Simulation summary

Formula, Symmetry, System, Method, Remark, Result
tetragonal AlGaNi₂Co₂Ti₂, No. 115, -, MS0, -, density of states within about 0.4 eV of the Fermi energy 0.858 states/eV per atom
tetragonal Cu₂Al₂Rh, No. 83, periodic 1/1 multilayer, r2SCAN meta-GGA, -, density of states within about 0.4 eV of the Fermi energy 0.361 states/eV per atom
monoclinic Bi₂CuFe₃Sb₂Te₄, No. 6, periodic 1/1 multilayer, AM05, not the ground state, density of states within about 0.4 eV of the Fermi energy 0.956 states/eV per atom; spin polarisation near the Fermi level -76.51 %; maximum local spin moment 2.785 Bohr magnetons
hexagonal GaAlPt₂Mg₂, No. 187, periodic 1/1 multilayer, r2SCAN meta-GGA, -, density of states within about 0.4 eV of the Fermi energy 0.290 states/eV per atom
tetragonal Ta₂S, No. 129, -, rev-vdW-DF2, -, density of states within about 0.4 eV of the Fermi energy 0.511 states/eV per atom
tetragonal Sn₈AuCuNi₂, No. 123, periodic 2/2 multilayer, r2SCAN meta-GGA, "doubtful: the k-mesh, or the interpolation on it, may be too coarse", density of states within about 0.4 eV of the Fermi energy 0.424 states/eV per atom
monoclinic Pt₆PdCoSi₄, No. 6, -, optB88-vdW, -, density of states within about 0.4 eV of the Fermi energy 0.340 states/eV per atom
monoclinic Sn₂AuCuCa, No. 13, periodic 2/2 multilayer, r2SCAN meta-GGA, -, density of states within about 0.4 eV of the Fermi energy 0.367 states/eV per atom
tetragonal FeMoTa₂, No. 123, -, r2SCAN meta-GGA, -, density of states within about 0.4 eV of the Fermi energy 0.687 states/eV per atom; spin polarisation near the Fermi level 11.13 %; maximum local spin moment 1.818 Bohr magnetons; orbital magnetic moment μL of the most magnetic species 0.075 Bohr magnetons
trigonal Nb₂C (niobium subcarbide), No. 164, -, PBEsol+D3(BJ)-ATM, -, density of states within about 0.4 eV of the Fermi energy 0.518 states/eV per atom
monoclinic ordered Mo₀.₅W₀.₅Fe₃, No. 12, periodic 2/2 multilayer, r2SCAN meta-GGA, doubtful, density of states within about 0.4 eV of the Fermi energy 0.703 states/eV per atom; spin polarisation near the Fermi level 25.98 %; maximum local spin moment 2.741 Bohr magnetons
Cu3Sn, I4/mmm, -, HSE06 hybrid DFT, -, density of states within about 0.4 eV of the Fermi energy 0.201 states/eV per atom
orthorhombic Rh₃Zr₂Hf, No. 71, -, OFR2, -, density of states within about 0.4 eV of the Fermi energy 0.507 states/eV per atom
alpha-IrV, No. 65, -, MS1, -, density of states within about 0.4 eV of the Fermi energy 0.604 states/eV per atom
orthorhombic Au₄Pd, No. 71, -, r2SCAN meta-GGA, -, density of states within about 0.4 eV of the Fermi energy 0.323 states/eV per atom
tetragonal In₂Mg₄CaSrO₂, No. 123, periodic 1/1 multilayer, AM05, -, density of states within about 0.4 eV of the Fermi energy 0.335 states/eV per atom
ZrSnSSe3, Cm, -, r2SCAN+D3(BJ), -, density of states within about 0.4 eV of the Fermi energy 0.189 states/eV per atom
orthorhombic VZrCN, No. 51, -, HSE03+SOC, -, density of states within about 0.4 eV of the Fermi energy 0.371 states/eV per atom
NiIr2Si2, P-3m1, -, r2SCAN+rVV10, -, density of states within about 0.4 eV of the Fermi energy 0.435 states/eV per atom
cubic MgAgY₂, No. 225, -, LAK, -, density of states within about 0.4 eV of the Fermi energy 0.880 states/eV per atom
TiTa, Pmmn, -, HISS, -, density of states within about 0.4 eV of the Fermi energy 0.890 states/eV per atom
orthorhombic CoRhPtW, No. 40, periodic 1/1 multilayer, r2SCAN meta-GGA, -, density of states within about 0.4 eV of the Fermi energy 0.657 states/eV per atom; spin polarisation near the Fermi level -1.42 %; maximum local spin moment 1.562 Bohr magnetons
TaWS4, R3m, 2 + 2 superlattice, optB88-vdW, -, density of states within about 0.4 eV of the Fermi energy 0.336 states/eV per atom
orthorhombic Al₄RuOs, No. 26, periodic 1/1 multilayer, DFT-LDA, -, density of states within about 0.4 eV of the Fermi energy 0.393 states/eV per atom